First-principles data

At the PET-OMat-S (machine-learned potential) level, Ga3Co2Mn (P4/mmm) (-2.4% biaxial strain in the (110) plane) shows a lowest optical phonon frequency at Γ (imaginary shown as negative) of 97.41 cm-1.
At the PET-OMAD-S (machine-learned potential) level, TiNb2N3 (P63mc) shows a heat of formation of -1.11 eV/atom.
At the M06-SX level, MnCu2SiSe4 (I-42m) shows a calculated energy band gap of 2.09 eV.
According to PET-OMat-S (machine-learned potential), VAlCl6 (R-3) has a heat of formation of -1.44 eV/atom.